Simulation summary

crystal; case; functional; remark; result
the reaction Ti(CH3)* + H* → Ti* + CH4* on N/Ti-terminated TiN(100); -; harmonic transition-state theory on rev-vdW-DF2; "this method missed its lab check on barriers; the saddle is only one stage's, and another may be higher; DFT didn't follow the whole path"; log10 of the backward rate constant in s⁻¹ (300 °C, per site at unit coverages) 10.3
the reaction RhH(PF3)4* → RhH(PF3)3* + PF3* on Si-terminated MnP-type RhSi(011) (axes b < a < c); -; harmonic transition-state theory on RPBE//rev-vdW-DF2; -; "log10 of the backward rate constant in s⁻¹ (300 °C, per site at unit coverages) -9.9; log10 of the reaction probability per collision from the gas (300 °C) -17.8"
the reaction H2O* + O* → 2 OH* on Si-terminated tetragonal MoSi2(112) precovered with 14.5 O per nm²; 1.24 nm² cell; harmonic transition-state theory on rev-vdW-DF2; "this method missed its lab check on clean surfaces' barriers; the surface itself rearranges; the layer rearranges into a lower form than its reference; the layer has a lower arrangement that the search missed; may include a further rebuilding of the surface"; log10 of the backward rate constant in s⁻¹ (300 °C, per site at unit coverages) 11.1
SiBrI(ads) → SiI(ads) + Br(ads) on C54-TiSi2(131) (Si/Ti termination, a < b < c); -; harmonic transition-state theory on optB88-vdW//rev-vdW-DF2; "the same calculation in rev-vdW-DF2 missed its lab check on barriers; the surface itself rearranges; a lower minimum than the products' lies just after the saddle; the barrier may be far too high, as the path may not begin at the reactant's lowest pose; the saddle is mainly another motion than the bond's breaking"; log10 of the backward rate constant in s⁻¹ (300 °C, per site at unit coverages) 5.6
elementary step Al(CH3)3Cl* + * → Al(CH3)3* + Cl* on Rh(111); -; harmonic transition-state theory on RPBE//rev-vdW-DF2; "an earlier saddle may be higher; the saddle is mainly another motion than the bond's breaking; further bonds break past the saddle"; log10 of the backward rate constant in s⁻¹ (300 °C, per site at unit coverages) 2.8
the reaction I2* → 2 I* on N-terminated ε-TaN(10-11); -; harmonic transition-state theory on RPBE//rev-vdW-DF2; "no saddle, as the path falls straight to the products; a reactant or product has no intact minimum"; log10 of the backward rate constant in s⁻¹ (300 °C, per site at unit coverages) -11.8
the reaction WBr5* + H* → WBr4* + HBr* on Si-terminated tetragonal WSi2(112); -; harmonic transition-state theory on optB88-vdW//rev-vdW-DF2; "the same calculation in rev-vdW-DF2 missed its lab check on barriers; the surface itself rearranges"; log10 of the backward rate constant in s⁻¹ (300 °C, per site at unit coverages) 6.6
the reaction Al(N(CH3)2)2* + RuCl4* → Al(N(CH3)2)2Cl* + RuCl3* on Al-terminated RuAl(100); -; harmonic transition-state theory on r²SCAN+rVV10//rev-vdW-DF2; "the same calculation in rev-vdW-DF2 missed its lab check on barriers; a bond is so stretched that an adsorbate may be little more than its pieces; close to its periodic image, so may depend on the cell's size"; log10 of the backward rate constant in s⁻¹ (300 °C, per site at unit coverages) 4.5
AlHF2(a) → AlF2(a) + H(a) on CoAl(110)-Al/Co; -; harmonic transition-state theory on r²SCAN+rVV10//rev-vdW-DF2; "the same calculation in rev-vdW-DF2 missed its lab check on barriers; the slab's lower magnetic state isn't used"; "log10 of the backward rate constant in s⁻¹ (300 °C, per site at unit coverages) 12.7; log10 of the reaction probability per collision from the gas (300 °C) 0.0"
the reaction MoO(HCl)NCl* → MoONCl* + HCl* on Mo/N-terminated β-Mo2N(001); -; harmonic transition-state theory on RPBE//rev-vdW-DF2; -; log10 of the backward rate constant in s⁻¹ (300 °C, per site at unit coverages) 7.3
elementary step Zn(C2H5)2F* + * → Zn(C2H5)2* + F* on Ir(111); -; harmonic transition-state theory on optB88-vdW//rev-vdW-DF2; "the same calculation in rev-vdW-DF2 missed its lab check on barriers; only an estimate, as no saddle converged; a reactant or product has no intact minimum"; log10 of the backward rate constant in s⁻¹ (300 °C, per site at unit coverages) 9.4
MoF(ads) → Mo(ads) + F(ads) on C-covered Mo(110) (8.9 C atoms/nm²); 1.12 nm² surface supercell; harmonic transition-state theory on rev-vdW-DF2; "this method missed its lab check on clean surfaces' barriers; the surface itself rearranges; the layer rearranges into a lower form than its reference; the layer has a lower arrangement that the search missed; the barrier may be too high, as the path starts above the reactants' lowest state; the layer rearranges into a higher form than its reference, and a lower one may exist; may include a further rebuilding of the surface; the barrier may be too low, as DFT didn't follow the whole path"; log10 of the backward rate constant in s⁻¹ (300 °C, per site at unit coverages) 2.0
BBB* ⟶ B2* + B* at the Si-terminated (011) facet of PtSi (lattice constants b < a < c); -; harmonic transition-state theory on optB88-vdW//rev-vdW-DF2; "the same calculation in rev-vdW-DF2 missed its lab check on barriers; the surface itself rearranges; a lower minimum than the products' lies just after the saddle"; log10 of the backward rate constant in s⁻¹ (300 °C, per site at unit coverages) 12.2
reaction Ru(acac)* + O* → Ru* + CH3C(O)2CHC(CH3)O* on Ru(10-11); acac: acetylacetonate; harmonic transition-state theory on optB88-vdW//rev-vdW-DF2; "the same calculation in rev-vdW-DF2 missed its lab check on barriers; the saddle is only one stage's, and another may be higher; the barrier may be too low, as DFT didn't follow the whole path; DFT didn't follow the whole path; the saddle is mainly another motion than the bond's breaking"; log10 of the backward rate constant in s⁻¹ (300 °C, per site at unit coverages) 3.3
conversion of SiO* to O* + Si* on a δ-Ni2Si(100) slab terminated by its Ni layer (bulk axes b < a < c); -; harmonic transition-state theory on r²SCAN+rVV10//rev-vdW-DF2; "the same calculation in rev-vdW-DF2 missed its lab check on barriers; the surface itself rearranges"; log10 of the backward rate constant in s⁻¹ (300 °C, per site at unit coverages) 8.8
the reaction SiCH2CHCH2* → CH2CHCH2* + Si* on Ni/Si-terminated NiSi(111); -; harmonic transition-state theory on rev-vdW-DF2; this method missed its lab check on barriers; log10 of the backward rate constant in s⁻¹ (300 °C, per site at unit coverages) 4.3
splitting of chemisorbed SiI3CH3 into adsorbed SiI2CH3 and an iodine adatom on Si-terminated NbSi2(10-12); -; harmonic transition-state theory on rev-vdW-DF2; this method missed its lab check on barriers; "log10 of the backward rate constant in s⁻¹ (300 °C, per site at unit coverages) -2.4; log10 of the reaction probability per collision from the gas (300 °C) -0.4"
CuI* dissociation to Cu* and I* on the Al-terminated θ-CuAl2(001) surface; -; harmonic transition-state theory on optB88-vdW//rev-vdW-DF2; "the same calculation in rev-vdW-DF2 missed its lab check on barriers; the surface itself rearranges; the saddle has no imaginary mode on a rigid slab"; log10 of the backward rate constant in s⁻¹ (300 °C, per site at unit coverages) 11.6
Al(CH3)3Cl* → Al(CH3)2Cl* + CH3* on Al-terminated Al3Ti(110); -; harmonic transition-state theory on RPBE//rev-vdW-DF2; an adsorbate has partly split; log10 of the backward rate constant in s⁻¹ (300 °C, per site at unit coverages) 5.5
Langmuir–Hinshelwood reaction Si2H6* + Cl* → SiH3SiH2* + HCl* on the Si termination of IrSi(011) (axis convention b < a < c); -; harmonic transition-state theory on r²SCAN+rVV10//rev-vdW-DF2; "the same calculation in rev-vdW-DF2 missed its lab check on barriers; an adsorbate has partly split"; log10 of the backward rate constant in s⁻¹ (300 °C, per site at unit coverages) -4.0
Si2H6* → 2 SiH3* on Cu(111); -; harmonic transition-state theory on rev-vdW-DF2; "this method missed its lab check on barriers; it probably has a faster way to split"; "log10 of the backward rate constant in s⁻¹ (300 °C, per site at unit coverages) 9.7; log10 of the reaction probability per collision from the gas (300 °C) 0.0"
the reaction Al(C2H5)2* + TiI4* → Al(C2H5)2I* + TiI3* on Al-terminated γ-TiAl(110); -; harmonic transition-state theory on r²SCAN+rVV10//rev-vdW-DF2; "the same calculation in rev-vdW-DF2 missed its lab check on barriers; the saddle has no imaginary mode on a rigid slab; the energy of spin polarization is rev-vdW-DF2's; the program warned about an electronic state; close to its periodic image, so may depend on the cell's size; the slab's lower magnetic state isn't used; a reactant or product has no intact minimum"; log10 of the backward rate constant in s⁻¹ (300 °C, per site at unit coverages) 12.6
splitting of chemisorbed SiFI3 into adsorbed SiI3 and a fluorine adatom on Si-terminated TaSi2(10-12); -; harmonic transition-state theory on RPBE//rev-vdW-DF2; "the path may rise further; only an estimate, as no saddle converged; further bonds break past the saddle"; "log10 of the backward rate constant in s⁻¹ (300 °C, per site at unit coverages) 2.1; log10 of the reaction probability per collision from the gas (300 °C) -12.2"
surface reaction MoI4(ads) + SiH3(ads) → MoI3(ads) + SiH3I(ads) on Si-terminated Mo3Si(110); -; harmonic transition-state theory on RPBE//rev-vdW-DF2; only an estimate, as no saddle converged; log10 of the backward rate constant in s⁻¹ (300 °C, per site at unit coverages) -2.0